DFT results

Task: estimate the derived from r2SCAN and from diffusion Monte Carlo on cohesion (with LDA's fixed nodes) result for monoclinic barium pyroborate in P21/c, No. 14.
Answer: cohesive energy density (CED) from diffusion quantum Monte Carlo 0.397 eV/Å³

Task: estimate the derived from r2SCAN and from diffusion Monte Carlo on cohesion (with LDA's fixed nodes) result for MgScO(BO3) in Pmc21.
Answer: cohesive energy density (CED) from diffusion quantum Monte Carlo 0.630 eV/Å³